Calculated properties

thermal ALD of Mo on Mo(111) from MoOCl4, then B2H6, doses: 10 Pa for 2 s then 100 Pa for 10 s, with 5 s purges; a mean-field microkinetic model on rev-vdW-DF2 (worse than guessing on published processes) (remark: this model missed its lab check; saturation is unsure, as dense layers rebuild the surface; no growth of Mo, with solid MoB2 favoured; that may be false, as this functional puts deposition too far uphill); net Mo growth per cycle (100 °C): 0.00 atoms/nm²
thermal ALD of MoSi2 on Si-terminated tetragonal MoSi2(112) from MoF6, then SiCl4, then H2, doses: 10 Pa for 2 s then 100 Pa for 10 s then 100 Pa for 10 s, with 5 s purges; a mean-field microkinetic model on optB88-vdW//rev-vdW-DF2 (worse than guessing on published processes) (remark: this model missed its lab check; saturation is unsure, as dense layers rebuild the surface; no growth of MoSi2, with solid MoF3 favoured; that may be false, as this functional puts deposition too far uphill); net Mo growth per cycle (200 °C): 0.00 atoms/nm²; net Si growth per cycle (200 °C): -0.010 atoms/nm²
thermal atomic layer deposition of Mo2N from MoCl4 followed by (CH3)3CNH2 on the Mo/N-terminated (001) surface of β-Mo2N, doses: 10 Pa for 2 s then 100 Pa for 10 s, with 5 s purges; a mean-field microkinetic model on rev-vdW-DF2 (worse than guessing on published processes) (remark: this model missed its lab check; the model lacks some of a nitride's states, so a lack of growth may be false; no growth of Mo2N, with solid MoCl2 favoured; that may be false, as this functional puts deposition too far uphill); net Mo growth per cycle (100 °C): 0.00 atoms/nm²; net N growth per cycle (100 °C): 0.00 atoms/nm²; net Mo growth per cycle (200 °C): 0.00 atoms/nm²; net N growth per cycle (200 °C): 0.00 atoms/nm²
thermal ALD of Mo5Si3 on Si-terminated Mo5Si3(110) from MoCl5, then Si2H6, doses: 10 Pa for 2 s then 100 Pa for 10 s, with 5 s purges; a mean-field microkinetic model on RPBE//rev-vdW-DF2 (worse than guessing on published processes) (remark: this model missed its lab check; some by-products' volatility is assumed; no growth of Mo5Si3; that may be false, as this functional puts deposition too far uphill; the amount may depend on the film's assumed reach); net Mo growth per cycle (200 °C): 0.00 atoms/nm²; net Si growth per cycle (200 °C): 0.00 atoms/nm²; net Mo growth per cycle (300 °C): 0.00 atoms/nm²; net Si growth per cycle (300 °C): 0.00 atoms/nm²; net Mo growth per cycle (400 °C): -0.064 atoms/nm²; net Si growth per cycle (400 °C): -0.038 atoms/nm²